crystal	case	functional	remark	piezoelectric modulus e33 [C/m2]	piezoelectric modulus e31 [C/m2]	piezoelectric modulus e15 [C/m2]	clamped-film piezoelectric coefficient e31,f [C/m2]
wurtzite Al₀.₇₅Sc₀.₂₅N with 16.7% Y on the cation sublattice	(0001) film, -1% epitaxial strain, one Al₂₈Sc₁₂Y₈N₄₈ SQS supercell, single-domain state	DFT-r2SCAN	not checked against measurements	2.18	-0.76	-0.37	-2.08
wurtzite Al₀.₇₅Sc₀.₂₅N with 16.7% La on the cation sublattice	(0001) film, +3% epitaxial strain, one Al₂₈Sc₁₂La₈N₄₈ SQS supercell, single-domain state	DFT-r2SCAN	not checked against measurements	2.49	-0.55	-0.32	-2.09